Calculated properties

r2SCAN meta-GGA predicts that trigonal TaGeSi (0001) [No. 153] (11.1 Å thin film) has a density of states within about 0.2 eV of the Fermi energy of 0.636 states/eV per atom.